First-principles data

Compound; Case; Method; Remark; Result
amorphous In-Ga oxide (In:Ga = 1:5); "O atom (bonded to 3 Ga; to 1 In and 3 Ga without the defect; 2.89 Å from the defect) at an O vacancy (charge 0; the missing O was bonded to 3 Ga; nearest metals Ga at 1.5 Å, Ga at 1.6 Å, Ga at 2.1 Å, Ga at 3.3 Å and Ga at 3.4 Å)"; r²SCAN; "such values missed their lab check; a learned potential made the glass"; "electric quadrupole coupling constant C_Q of the O-17 nucleus 2.97 MHz; ηQ 0.11"
alpha-quartz SiO₂; nearest-neighbor Hf_Si–Liᵢ pair, charge 0, spin 1/2, about C2 symmetry, nucleus: Hf with 4 O at 1.94 to 2.05 Å, part of the defect and with the most spin; HSE06; "hardly checked against measurements for such a metal; this charge is never the stable one; the orbital term is left out, and may be large; the isotropic part lacks core polarization"; "¹⁷⁷Hf principal hyperfine coupling constant (smallest in magnitude) 696 MHz; ¹⁷⁷Hf principal hyperfine coupling constant (middle by magnitude) 698 MHz; principal component of A(¹⁷⁷Hf) with the largest absolute value 718 MHz"